Calculated properties

| compound | symmetry | system | theory | computed minimum direct band gap [eV] |
|---|---|---|---|---|
| ordered Cd₀.₅Zn₀.₅S | P3m1, No. 156 | uniaxial [1-100] strain of -2.4% | HSE06@PBE | 2.377 |